Calculated properties

| compound | space group | functional | elastic constant C33 [GPa] | elastic constant C44 [GPa] | elastic constant C66 [GPa] |
|---|---|---|---|---|---|
| Li2GeO3 | Cmc21 | rev-vdW-DF2 | 131 | 51.1 | 36.3 |